Task: estimate the TASK result for an N dangling bond (backed by two Si) near the interface of SiO2 on Si3N4 (model 2) (0.9 Å into the amorphous Si3N4 from interface 2) (remark: one site in one model; one charge is only metastable; the defect moves or rebonds away from this site; the same calculation in HSE06 missed its lab check).
Answer: ε(+1/0) − E$_{VBM}$, a-Si$_{3}$N$_{4}$ -1.32 eV

Q: What does RPBE//rev-vdW-DF2 give for the reaction CuO(iPr-amd)* → Cu(iPr-amd)* + O* on Cu(111) (iPr-amd: N,N'-diisopropylacetamidinate) (remark: the saddle has no imaginary mode on a rigid slab)?
A: The activation energy from the adsorbed reactant is 0.83 eV.

Task: estimate the r2SCAN+rVV10 result for the reaction O-H* + Si2H6 → O-SiH3* + SiH4 on amorphous SiO2 with 4.1 OH per nm² (1.45 nm² cell) (remark: an unconfirmed saddle; one patch of a glass that a learned potential made; the slab has a lower form).
Answer: lower bound for the imaginary normal-mode frequency of the first-order saddle point 410 cm⁻¹

Task: estimate the HSE06 ΔSCF on r2SCAN+rVV10 geometries result for a surface N atom (bonded to 2 H and Si, and to Al of the adsorbate; donating an H bond to N; level with the adsorbate-free surface's top heavy atom) beside intact adsorbed AlHMe2 on β-Si3N4(0001) with 6.0 NH2 and 6.0 NH per nm² (coverage 0.67 per nm²) (remark: its lab check passed, but had no case like this).
Answer: N 1s core-level binding energy (CLBE, from the surface's pre-adsorption vacuum level, aligned to one measured peak) 402.88 eV and N 1s binding energy shift relative to the substrate peak 2.44 eV

Task: estimate the rev-vdW-DF2 result for CCOH* dissociation to CCO* + H* at the (0001) surface of ruthenium (remark: not checked against measurements).
Answer: ΔE$_{rxn}$ (species adsorbed separately) -0.63 eV

Q: What does ωB97M-V//r2SCAN+rVV10 give for the ligand transfer F* + AlCl(CH3)2 → CH3* + AlFCl(CH3), which hands CH3 to a top Ga atom (originally bonded to 3 F and 2 O; already with 1 CH3 in place of as many F) on fluorinated β-Ga2O3(010), with 11.6 F per nm² (1.37 nm² cell) (remark: not checked against measurements; the surface is metastable, as it has a lower form)?
A: The energy of adsorption before the reaction step (negative if bound) is -2.14 eV and the ΔE$_{rxn}$ (separated reactants → adsorbed products, before desorption) is -0.80 eV.

Task: estimate the transition-state theory on PBEsol with r2SCAN+rVV10's prefactor result for a single H adatom on Mo(110) (remark: the same calculation in r2SCAN+rVV10 missed its lab check on barriers; only a scale, as the barrier is under 3 kT).
Answer: k$_{hop}$ per path along the easiest direction (T = 250 °C) 1.2e+12 s⁻¹ and k$_{hop}$ per path along the easiest direction (T = 400 °C) 2.1e+12 s⁻¹

Task: estimate the r2SCAN-D4//PBE0-D3(BJ) result for the gas-phase reaction Hf(SH)4 → Hf(SH)3 + SH (remark: not checked against measurements).
Answer: BDE_298 394.4 kJ/mol

Q: What does r²SCAN give for a C dopant on an O site adjacent to an O vacancy defect (C$_\text{O}$–Vac$_\text{O}$) in HfZrO$_{4}$ (HZO) (space group Pc, monoclinic) (ordered alloy, lowest-energy configuration for each charge state) (remark: not checked against measurements)?
A: The defect relaxation volume in charge state +2 at E$_{F}$ = E$_{VBM}$ is 3.5 Å^3, the relaxation volume ΔV$_{rel}$ of the +2 charge state, Fermi energy at the conduction band edge is 7.6 Å^3, the strain derivative of the defect formation energy, dE_f/dε, for biaxial tension in the (001) plane, q = +2, E$_{F}$ at the VBM is -58 meV/% and the strain derivative of the defect formation energy under uniaxial tension along [100], charge state +2, Fermi level at the VBM is -6 meV/%.

Task: estimate the HSE06 on r2SCAN geometries result for an O atom (bonded to 2 In and 1 Ga; 2.12 Å from the defect) at interstitial H (charge +1; as a hydroxyl; nearest metals Ga at 2.5 Å, In at 2.7 Å, Ga at 2.9 Å, Ga at 3.2 Å and In at 3.2 Å) in amorphous In-Ga oxide (In:Ga = 3:1) (remark: such values missed their lab check; a learned potential made the glass).
Answer: ¹⁷O quadrupole coupling constant (C_Q) 4.07 MHz

Q: What does B2GP-PLYP-D3(BJ)//ωB97X-D3(BJ) give for the gas-phase dissociative electron attachment e⁻ + SnCl2(OiPr) → SnCl2 + OiPr⁻ (remark: not checked against measurements)?
A: The thermochemical threshold E$_{th}$(0 K) is -0.36 eV.

Task: estimate the rev-vdW-DF2 result for Ru self-diffusion along the coincidence interface of Ru(0001) with two sheets of graphene (lattice-matched at 13:16 surface cells with a 13.9° twist, mismatch strain of -1% and -1% taken up by graphene) (remark: the same calculation in r2SCAN missed its lab check; an idealized interface).
Answer: activation energy for Ru self-interstitial migration along [2$\bar{1}$$\bar{1}$0] 1.26 eV and activation energy for Ru self-interstitial migration along [01$\bar{1}$0] 1.26 eV

Task: estimate the RPBE//r2SCAN+rVV10 result for the reaction AsH3(g) → AsH2* + H* (dissociative adsorption) at the two atoms of one dimer (bare Ge and bare Ge) on clean Si$_{0.75}$Ge$_{0.25}$(001)-(2×1) strained to Si (−1.0%) (cell cross-section 2.36 nm² parallel to the surface) (remark: not checked against measurements; one random arrangement of the alloy; the adsorbed state is at another site).
Answer: energy of adsorption before reaction, with negative values for bound states -0.36 eV

Q: What does HSE give for an N vacancy close to the Si$_{3}$N$_{4}$/Al$_{0.25}$Ga$_{0.75}$N interface for the two polar orientations of Al$_{0.25}$Ga$_{0.75}$N (Si$_{3}$N$_{4}$/Al$_{0.25}$Ga$_{0.75}$N interface #2 (N-polar, (000$\bar{1}$)), 5.3 Å on the amorphous Si$_{3}$N$_{4}$ side, bonded to 3 Si, E$_{F}$ at the valence-band top of Al$_{0.25}$Ga$_{0.75}$N, N$_{2}$ molecules as reference) (remark: one site in one model; includes a wider rearrangement of the stack; not checked against measurements)?
A: The E$_{f}$ (q = +2) is -3.43 eV and the E$_{f}$ (q = +1) is -1.61 eV.

Task: estimate the HSE06 ΔSCF result for an O atom (bonded to 2 Si at 1.64 to 1.69 Å with an angle of 144°; 3.4 Å from the defect's centre; 1.2 Å into the amorphous SiO2 from the Si/SiO2 interface at the channel's lower face) at a Si dangling bond (backed by three Si) (charge 0; spin moment 1 μB; 0.5 Å into the Si from the Si/SiO2 interface at the channel's lower face) in a stack of HfO$_{2}$ on Si(001) with a nitrided SiO$_{2}$ interfacial layer (remark: atoms' shifts narrowly missed their lab check; one small model of the interface; the mean of any spin-split line).
Answer: ΔBE of O 1s (reference: mean line inside the a-SiO$_{2}$ on top of the channel, defect absent) -0.22 eV

Task: estimate the r2SCAN+rVV10 result for tetragonal (P42/nmc) ZrO2 with Al on 12.5% of the cation sites and compensating vacancies on 3.12% of the O sites, with the dopants filling adjacent cation planes in turn, normal to the polar phase's a axis (stress-free, Zr28Al4O62 cell) (remark: not checked against measurements).
Answer: shortest cell edge in the pseudocubic setting 5.049 Å, length of the middle pseudocubic axis 5.070 Å and long-axis lattice parameter of the pseudocubic cell 5.171 Å

Task: estimate the rev-vdW-DF2 result for SiH$_{2}$OC(CH$_{3}$)(CHC(CH$_{3}$)(O))* → acac* + SiH$_{2}$* on Rh(211) (acac: acetylacetonate) (remark: not checked against measurements).
Answer: ΔE$_{rxn}$ (species adsorbed separately) 0.04 eV

Q: What does PBEsol on r2SCAN+rVV10 geometries give for perovskite-phase SrTiO$_{3}$ with Ba occupying 4 of the Sr sites in 8 formula units (one quasi-random cell, (001) film at -2% biaxial strain, space group P42mc, pseudocubic axes a ≤ b) (remark: not checked against measurements; for one orientation of the dopants)?
A: The mean Born effective charge Z*$_{aa}$ of Sr is 2.58 e, the mean Sr BEC along b is 2.58 e, the Born effective charge along c averaged over all Sr ions is 2.63 e, the mean Born effective charge Z*$_{aa}$ of Ba is 2.73 e, the mean Ba BEC along b is 2.73 e and the Born effective charge along c averaged over all Ba ions is 2.89 e.

Q: What does scalar-relativistic LDA give for a pair of neutral Y and Ta atoms in vacuum (lowest potential curve found, separated-atom asymptote set to zero) (remark: not checked against measurements)?
A: The potential energy of interaction with the atoms 0.8 Å apart is 577.6 eV, the potential energy of interaction with the atoms 0.9 Å apart is 352.7 eV and the potential energy of interaction with the atoms 1 Å apart is 217.1 eV.

Task: estimate the HSE result for a C interstitial defect (C$_\text{i}$) in wurtzite beryllium oxide (space group P6$_{3}$mc, hexagonal) (minimum-energy geometry along the jump path) (remark: a rival form or path lies close; not checked against measurements).
Answer: lowest eigenvalue of the elastic dipole tensor in charge state -2, with the Fermi level at the VBM (positive for lattice expansion) 17.7 eV, elastic dipole tensor, middle principal component, q = -2, E$_{F}$ at VBM, positive if the defect expands the lattice 27.6 eV and highest elastic dipole principal value for the defect with charge -2, Fermi level at the top of the valence band (expansion positive) 39.4 eV

Q: What does rev-vdW-DF2 on r2SCAN+rVV10 geometries give for single Sc atom on freestanding pristine monolayer GaS (remark: the same calculation in r2SCAN+rVV10 missed its lab check; the highest hop lies on one face, not in the crossing)?
A: The penetration transition-state energy vs. free atom is -1.04 eV.

Task: estimate the detailed balance with unit sticking on r2SCAN+rVV10//rev-vdW-DF2 result for Al(C2H5)F2 adsorbed on Al-terminated γ-TiAl(110) (remark: the same calculation in rev-vdW-DF2 missed its lab check on binding energies; the slab's lower magnetic state isn't used).
Answer: log10 of the desorption rate constant in s⁻¹ at 200 °C -5.5, log10 of the desorption rate constant in s⁻¹ at 300 °C -1.4 and log10 of the desorption rate constant in s⁻¹ at 400 °C 1.4

Q: What does optB86b-vdW give for a parallel bilayer of WSe2 in AbA AbA stacking (under a vertical pressure of 8 GPa, sites lettered from the bottom, anions in capitals) (remark: not checked against measurements; sensitive to the choice of valence shells)?
A: The GSFE (enthalpy) w.r.t. AbA BcB stacking is 341.87 meV per unit cell and the vertical distance between the nearest atomic planes of adjacent layers is 3.251 Å.

Task: estimate the B2GP-PLYP-D3(BJ)//ωB97X-D3(BJ) result for the gas-phase ion-pair formation e⁻ + Ru(CO)(CNMe) → Ru(CNMe)⁻ + CO⁺ + e⁻ (CNMe: methyl isocyanide) (remark: not checked against measurements; a ground state's spin is unsure; spin-contaminated).
Answer: thermochemical threshold E$_{th}$(0 K) 15.67 eV